Computed values

Calculations on PaCr₂Tl₃S₆ in C2/m, #12 with r2SCAN yield an unscreened plasma frequency of 1.91 eV, a Fermi velocity vF (rms) of 3.05 ×10⁵ m/s, a ρ·λ of 57.0 ×10⁻¹⁶ Ω m², a lowest plasma frequency ωp of 0.46 eV, an ωp,max of 2.36 eV and a best-axis ρλ of 38.2 ×10⁻¹⁶ Ω m².
With r2SCAN, we obtain for CaBe2Ge2-type Pt₂SrAs₂ an unscreened plasma frequency of 4.17 eV, a Fermi velocity vF (rms) of 4.60 ×10⁵ m/s, a ρ·λ of 15.9 ×10⁻¹⁶ Ω m², a lowest plasma frequency ωp of 2.39 eV, an ωp,max of 4.82 eV and a best-axis ρλ of 12.0 ×10⁻¹⁶ Ω m².
Calculations on Cu2RhBr6 in C2/m with r2SCAN+U+rVV10 yield an unscreened plasma frequency of 1.24 eV, a Fermi velocity vF (rms) of 1.59 ×10⁵ m/s, a ρ·λ of 57.6 ×10⁻¹⁶ Ω m², a lowest plasma frequency ωp of 0.35 eV, an ωp,max of 1.99 eV and a best-axis ρλ of 23.7 ×10⁻¹⁶ Ω m².
With r2SCAN, we obtain for Pd₂FeTe₂ in Ibam, #72 an unscreened plasma frequency of 2.86 eV, a Fermi velocity vF (rms) of 3.99 ×10⁵ m/s, a ρ·λ of 27.6 ×10⁻¹⁶ Ω m², a lowest plasma frequency ωp of 1.12 eV, an ωp,max of 4.07 eV and a best-axis ρλ of 13.5 ×10⁻¹⁶ Ω m².
Calculations on Rh₇Ru₅ in Cmmm, #65 with r2SCAN yield an unscreened plasma frequency of 6.46 eV, a Fermi velocity vF (rms) of 4.89 ×10⁵ m/s, a ρ·λ of 6.40 ×10⁻¹⁶ Ω m², a lowest plasma frequency ωp of 5.89 eV, an ωp,max of 7.38 eV and a best-axis ρλ of 5.09 ×10⁻¹⁶ Ω m².
Calculations on YHf3 in P63/mmc with r2SCAN yield an unscreened plasma frequency of 3.13 eV, a Fermi velocity vF (rms) of 3.52 ×10⁵ m/s, a ρ·λ of 19.8 ×10⁻¹⁶ Ω m², a lowest plasma frequency ωp of 2.24 eV, an ωp,max of 3.49 eV and a best-axis ρλ of 16.4 ×10⁻¹⁶ Ω m².
With r2SCAN+rVV10, we obtain for CuY₆Br₁₀ in P1̄, #2 an unscreened plasma frequency of 1.53 eV, a Fermi velocity vF (rms) of 2.81 ×10⁵ m/s, a ρ·λ of 62.1 ×10⁻¹⁶ Ω m², a lowest plasma frequency ωp of 1.10 eV, an ωp,max of 1.83 eV and a best-axis ρλ of 45.0 ×10⁻¹⁶ Ω m².
With r2SCAN, we obtain for AlTi₆Ge₃ in Cmcm, #63 an unscreened plasma frequency of 2.27 eV, a Fermi velocity vF (rms) of 2.08 ×10⁵ m/s, a ρ·λ of 21.3 ×10⁻¹⁶ Ω m², a lowest plasma frequency ωp of 2.01 eV, an ωp,max of 2.41 eV and a best-axis ρλ of 19.6 ×10⁻¹⁶ Ω m².